Relaxed structures from a DFT study of Ge on Si's site next to O on C's site in SiC (P63mc); 4H polytype, on the hexagonal site of C and the quasi-cubic site of Si

They can include metastable forms, forms that only their symmetry keeps from distorting, and reference structures, such as a clean host or a free molecule. Many lattices were held, and may come from another functional. Learned potentials proposed many of the starting structures, and made any amorphous part.

A supercell with the defect (79 C, 1 Ge, 1 O and 79 Si atoms, charge +1, net moment 1 μB), relaxed in HSE06:
160
Lattice="-6.1558 10.6622 0 7.6948 -2.6655 -10.0772 -12.3116 -5.3311 0" pbc="T T T"
Si -0.008 -5.325 -10.076
Si 1.53 -2.632 -10.071
Si 4.633 -2.626 -10.071
Si -6.168 -0.028 -10.075
Si -3.077 -0.031 -10.074
Si 0.008 -0.012 -10.076
Si 0.012 5.344 -10.074
Ge -3.078 5.51 -9.99
C -6.154 -5.325 -8.185
C -3.076 -5.332 -8.187
C -7.697 -2.663 -8.186
C -4.617 -2.668 -8.186
C -1.538 -2.668 -8.186
C 1.537 -2.652 -8.18
C 4.62 -2.652 -8.181
C -9.232 0.002 -8.189
C -6.152 -0.004 -8.186
C -3.078 -0.006 -8.185
C -0.004 0.005 -8.188
C 3.075 0.006 -8.187
C -10.769 2.667 -8.189
C -7.685 2.667 -8.194
C -4.588 2.678 -8.226
C -1.567 2.681 -8.224
C 1.53 2.672 -8.193
C -6.15 5.332 -8.189
C -0.003 5.335 -8.188
C -3.076 5.366 -8.065
Si -4.617 -6.22 -7.561
Si -6.157 -3.552 -7.556
Si -3.079 -3.556 -7.557
Si 0.002 -3.549 -7.555
Si -7.697 -0.888 -7.556
Si -4.617 -0.899 -7.551
Si -1.538 -0.893 -7.556
Si 1.536 -0.878 -7.552
Si 4.617 -0.878 -7.556
Si -9.231 1.777 -7.561
Si -6.151 1.775 -7.571
Si -3.078 1.767 -7.559
Si -0.005 1.781 -7.569
Si 3.073 1.781 -7.559
Si -7.692 4.443 -7.562
Si 1.538 4.448 -7.558
Si 0 7.115 -7.556
Si -4.62 4.449 -7.543
Si -1.535 4.452 -7.541
Si -3.077 7.148 -7.52
C -7.699 -6.217 -5.66
C -9.239 -3.552 -5.665
C -6.157 -3.556 -5.655
C -3.078 -3.558 -5.656
C -10.774 -0.886 -5.664
C -7.694 -0.888 -5.663
C -1.54 -0.889 -5.663
C 1.535 -0.882 -5.658
C -12.314 1.777 -5.66
C -9.231 1.776 -5.666
C -6.146 1.777 -5.677
C -3.079 1.778 -5.669
C -0.01 1.783 -5.673
C -10.774 4.439 -5.664
C -7.691 4.439 -5.666
C -4.622 4.438 -5.656
C -1.537 4.44 -5.655
C -6.154 7.108 -5.66
C -4.615 -0.901 -5.648
C -3.081 7.127 -5.636
Si -6.159 -5.336 -5.054
Si -9.229 5.323 -5.056
Si -7.7 -2.664 -5.044
Si -4.616 -2.679 -5.026
Si -1.535 -2.665 -5.043
Si -12.31 0 -5.036
Si -9.232 -0.001 -5.041
Si -6.154 0 -5.044
Si -3.076 0 -5.04
Si -0.003 0.005 -5.041
Si 3.075 0.004 -5.04
Si -13.849 2.67 -5.032
Si -10.771 2.66 -5.045
Si -7.689 2.661 -5.049
Si -4.615 2.665 -5.037
Si -1.541 2.667 -5.036
Si 1.534 2.669 -5.044
Si -6.156 5.332 -5.039
Si -3.079 5.337 -5.039
Si -4.62 8.006 -5.029
C -10.776 -2.668 -3.154
C -7.697 -2.669 -3.155
C -6.151 -0.003 -3.157
C -3.078 -0.001 -3.154
C -10.771 2.655 -3.151
C -7.687 2.655 -3.158
C -12.318 5.311 -3.151
C -9.225 5.312 -3.153
C -7.692 7.996 -3.154
C -9.232 -5.334 -3.149
C -4.615 -2.702 -3.088
C -12.313 -0.004 -3.148
C -9.232 -0.005 -3.15
C -0.001 0.002 -3.149
C -13.852 2.658 -3.145
C -4.617 2.662 -3.15
C -1.542 2.664 -3.149
C -6.158 5.329 -3.148
C -3.082 5.329 -3.15
C -4.619 7.998 -3.142
Si -10.771 6.152 -2.6
Si -10.771 -4.442 -2.522
Si -7.697 -4.442 -2.535
Si -12.313 -1.78 -2.52
Si -9.238 -1.781 -2.523
Si -6.169 -1.772 -2.523
Si -3.061 -1.77 -2.522
Si -13.853 0.88 -2.52
Si -10.772 0.877 -2.52
Si -7.692 0.882 -2.522
Si -4.615 0.888 -2.521
Si -1.537 0.892 -2.518
Si -12.315 3.526 -2.525
Si -9.225 3.526 -2.53
Si -15.388 3.551 -2.519
Si -6.154 3.551 -2.522
Si -3.079 3.553 -2.519
Si -7.691 6.223 -2.534
Si -4.618 6.22 -2.52
Si -6.152 8.888 -2.518
O -10.773 5.773 -0.813
C -10.757 -4.443 -0.625
C -12.309 -1.776 -0.624
C -9.239 -1.785 -0.625
C -6.227 -1.716 -0.643
C -13.857 0.874 -0.623
C -10.772 0.875 -0.623
C -7.702 0.896 -0.625
C -4.615 0.897 -0.623
C -1.521 0.909 -0.621
C -12.319 3.513 -0.625
C -9.228 3.521 -0.629
C -15.381 3.551 -0.622
C -6.16 3.557 -0.625
C -3.079 3.555 -0.623
C -13.804 6.221 -0.638
C -7.738 6.227 -0.637
C -4.629 6.221 -0.624
C -6.147 8.885 -0.622
C -9.158 8.95 -0.641
Si -12.305 -5.328 -0.001
Si -13.846 -2.655 0
Si -10.775 -2.667 -0.001
Si -12.315 -0.008 0
Si -9.233 -0.008 -0.001
Si -16.926 2.666 -0.001
Si -4.617 2.672 -0.001
Si -12.354 5.249 -0.012
Si -15.379 5.325 -0.004
Si -9.192 5.252 -0.013
Si -6.166 5.33 -0.003
Si -3.087 5.326 0
